First-principles data

Formula  System  Method  Result
the second transition state in the aqueous cleavage of the Al-N bond of Al(OH)2(H2O)-NHAl(OH)2(H2O) (a cluster model of AlN) by HCl  3 further explicit waters, etchant at 1 mol/L, its parts already together, a path on which the metal first binds the new group; at this point: Al-N breaks  ωB97M-V/SMD//B3LYP-D4  Wiberg bond index (WBI) for the Al-N bond to the departing group 0.12; IAO partial charge of the central Al 1.36 e; IAO charge on the leaving N -1.06 e
the third transition state in the aqueous cleavage of the Al-N bond of Al(OH)2(H2O)-NHAl(OH)2(H2O) (a cluster model of AlN) by HF2⁻  3 further explicit waters, etchant at 1 mol/L, a path on which the metal first binds the new group; at this point: Al-N breaks  ωB97M-V/SMD//B3LYP-D4  Wiberg bond index (WBI) for the Al-N bond to the departing group 0.09; IAO partial charge of the central Al 1.58 e; IAO charge on the leaving N -1.08 e
the first transition state in the aqueous cleavage of the Al-N bond of Al(OH)2(H2O)-NHAl(OH)2(H2O) (a cluster model of AlN) by acetic acid  3 further explicit waters, etchant at 1 mol/L, a path on which the metal first binds the new group; at this point: Al-O forms  ωB97M-V/SMD//B3LYP-D4  Wiberg bond index (WBI) for the Al-N bond to the departing group 0.45; IAO partial charge of the central Al 1.51 e; IAO charge on the leaving N -1.06 e; WBI(Al–O, forming) 0.14
the first transition state in the aqueous cleavage of the Al-N bond of Al(OH)2(H2O)-NHAl(OH)2(H2O) (a cluster model of AlN) by H3PO4  3 further explicit waters, etchant at 1 mol/L, a path on which the metal first binds the new group; at this point: Al-O forms  ωB97M-V/SMD//B3LYP-D4  Wiberg bond index (WBI) for the Al-N bond to the departing group 0.45; IAO partial charge of the central Al 1.52 e; IAO charge on the leaving N -1.06 e; WBI(Al–O, forming) 0.15
second transition state of Cl⁻ attack on the AlN model cluster Al(OH)2(H2O)-NHAl(OH)2(H2O) in aqueous solution (Al–N cleavage pathway)  3 further explicit waters, etchant at 1 mol/L, a path on which the metal first binds the new group; at this point: Al-N breaks  ωB97M-V/SMD//B3LYP-D4  Wiberg bond index (WBI) for the Al-N bond to the departing group 0.12; IAO partial charge of the central Al 1.34 e; IAO charge on the leaving N -1.07 e
the second transition state in the aqueous cleavage of the Al-N bond of Al(OH)2(H2O)-NHAl(OH)2(H2O) (a cluster model of AlN) by HF2⁻  3 further explicit waters, etchant at 1 mol/L, a path on which the metal first binds the new group; at this point: Al-F forms  ωB97M-V/SMD//B3LYP-D4  Wiberg bond index (WBI) for the Al-N bond to the departing group 0.47; IAO partial charge of the central Al 1.57 e; IAO charge on the leaving N -1.06 e; WBI(Al–F, forming) 0.10
intermediate state in Al-N bond cleavage by Cl⁻(aq) in AlN modeled as the cluster Al(OH)2(H2O)-NHAl(OH)2(H2O)  3 further explicit waters, etchant at 1 mol/L, a path on which the metal first binds the new group; at this point: with the bond whole and a new group other than water on the metal  ωB97M-V/SMD//B3LYP-D4  Wiberg bond index (WBI) for the Al-N bond to the departing group 0.46; IAO partial charge of the central Al 1.37 e; IAO charge on the leaving N -1.06 e; Wiberg bond index (WBI) for the new Al-Cl bond 0.77